HSE06 ΔSCF on r2SCAN+rVV10 geometries run on uncovered (111) face of In2O3 in its bixbyite form, surface In atom (bonded to 5 O, and to N of the adsorbate; 1.2 Å below the adsorbate-free surface's top heavy atom) beside intact adsorbed SiMe3(NMe2), 0.56 nm⁻² coverage (remark: its lab check passed, but had no case like this; its calibration, in a metal, may not carry over) finished: In 3d5/2 core-level binding energy (CLBE, from the surface's pre-adsorption vacuum level, aligned to one measured peak) = 449.53 eV
LAK on r2SCAN geometries run on amorphous oxide with a metal composition of In:Ga:Zn = 2:1:2, Zn atom (bonded to 4 O at 1.89 to 2.02 Å), quenched structure 5, no defects (remark: such values missed their lab check; a learned potential made the glass; the sign means little, as η is near 1) finished: ⁶⁷Zn quadrupolar coupling constant C_Q = -15.9 MHz
HISS run on silicon vacancy near the interface between SiO2 and Si0.75Ge0.25(110) strained to the Si lattice, d_int = 2.9 Å in Si0.75Ge0.25 (interface #1), 1NN shell: 2 Ge, 2 Si (remark: one site in one model; shallow levels aren't counted; includes a wider rearrangement of the stack; the carrier is trapped on other atoms nearby; its rebonding leaves an atom further out short of a bond) finished: lowest-energy charge state with the Fermi level at the Si0.75Ge0.25 valence band edge = 1 e, q(EF = E_CBM), Si0.75Ge0.25 = -2 e
r2SCAN+rVV10 run on freestanding HfO2 membrane with (111) faces and 6 cation layers, derived from the polar oIII polymorph (Pca2_1), c-axis polarization, per 45 Å² cell: 1 extra OH⁻ on the positive side, 1 extra H⁺ on the negative side (remark: not checked against measurements; sensitive to the arrangement of H; the k-mesh can miss a band edge) finished: ionization potential of the positively poled surface = 6.52 eV, IE of the P⁻ face = 5.96 eV, electron affinity (EA) on the face with positive polarisation charge = 2.12 eV, electron affinity E_vac − EC on the side with negative bound polarization charge = 1.56 eV, calculated band gap Eg (counting any surface states) = 4.40 eV